First-principles data

Task: estimate the r²SCAN result for a (100) slab of Cd3Hg2S4Se (space group I-4m2, no. 119) (t_film = 6.3 Å).
Answer: calculated energy gap 1.32 eV

Q: What does TM give for a (100) slab of Z-phase CrNTa (space group P4/nmm, no. 129) (t_film = 7.5 Å)?
A: The calculated energy gap is 0.00 eV.

Q: What does HSE06 give for the (110) surface of VNbO4 (space group C2/m) (3.7 Å film)?
A: The calculated energy gap is 2.73 eV.

Task: estimate the PBEsol result for a thin (100)-oriented layer of GdVO4 (gadolinium orthovanadate) (~7 Å thick, outermost O replaced by S).
Answer: calculated energy gap 1.52 eV